| formula | case | functional | remark | ¹⁷O hyperfine coupling (Axx + Ayy + Azz)/3 [MHz] | anisotropic part b of the ¹⁷O hyperfine interaction (A∥ = a_iso + 2b) [MHz] |
|---|---|---|---|---|---|
| m-hafnium(IV) oxide | lithium–indium complex (Li_i–In_Hf), charge +1, spin 1/2, about C1 symmetry, nucleus: O with 2 Hf at 2.07 to 2.11 Å, 1 In at 2.28 Å and 1 O at 2.33 Å, 2.33 Å from the atom with the most spin | r2SCAN on HSE06 geometries | in a test radical the isotropic part was over 25% off the all-electron value | -66.6 | -64.1 |